Within DFT (r2SCAN), I substituting for Se (site 5 of 5) in Mg3Cd3Se5Te in P3m1 (1 in 20) is found to have a cell length a of 4.371 Å, a unit cell dimension c of 21.17 Å, a ⟨d$_{NN}$⟩ (dopant site, 4-fold coordination) of 2.971 Å and a change in average atomic volume of 2.106 %.
Within r2SCAN+D3(BJ), the Cd$_{In}$ defect (site 1 of 2) in In$_3$Te$_4$ in No. 166 (1 in 12) is found to have a cell length a of 4.269 Å, a unit cell dimension c of 41.05 Å, a ⟨d$_{NN}$⟩ (dopant site, 6-fold coordination) of 3.013 Å and a change in average atomic volume of -0.244 %.